| Formula | Case | Method | Remark | Result |
|---|---|---|---|---|
| (101)-oriented alpha-cristobalite SiO<sub>2</sub> with 4.9 Q3 Si-OH surface sites per nm² | band of the torsion of OH bonded to Si (one mode per cell) at the reacting site after the step O-H* + HfCp(NMe2)3 → O-Hf(C5H5)(NMe2)2* + HNMe2, 1.6 nm² supercell | r2SCAN+rVV10 | such values missed their lab check in r2SCAN+rVV10; the product may have lower forms | harm. freq. 1021 1/cm; ω<sub>harm</sub> (D in place of H) 728 1/cm |
| amorphous InGaZnO4 | O atom (bonded to 2 In and 1 Ga; 3.08 Å from the defect) at interstitial H (charge +1; as a hydroxyl; nearest metals Ga at 2.5 Å, In at 2.6 Å, In at 2.8 Å, Zn at 2.8 Å and Ga at 2.8 Å) | r²SCAN | such values missed their lab check; a learned potential made the glass; the sign means little, as η is near 1 | electric quadrupole coupling constant C_Q of the O-17 nucleus -5.06 MHz; electric-field-gradient (EFG) asymmetry η 0.94 |
| Nb(110) + 0.8 Cl nm⁻² (terrace) | etch step *NbCl2 + *Cl → NbCl3(g) (the Nb is an adatom, and takes Cl from the terrace), surface unit cell of 1.23 nm² | transition-state theory on rev-vdW-DF2//r2SCAN+rVV10 | not checked against measurements; a higher saddle may lie on the way; the products lie above the transition state; the saddle may be that of another motion | log10 of the barrier-crossing rate constant in s⁻¹ at 25 °C 3.1; log10 of the barrier-crossing rate constant in s⁻¹ at 250 °C 7.1; log10 of the barrier-crossing rate constant in s⁻¹ at 600 °C 9.2 |
| HfO<sub>2</sub>(-111) (monoclinic, hydroxylated, 2.3 terminal OH nm⁻² + 2.3 bridging OH nm⁻²) | O atom (bonded to S, and to Hf of the surface; one of 2 alike) of intact adsorbed MeSO3H, surface coverage 0.76 nm⁻² | PBEsol ΔSCF on r2SCAN+rVV10 geometries | its lab check passed, but had no case like this; at best metastable, as a reacted form is lower | O 1s core-electron binding energy (CEBE) from the adsorbate-free substrate's vacuum level on a scale anchored to one measured line 538.39 eV; O 1s core-level shift with respect to the substrate line 3.05 eV |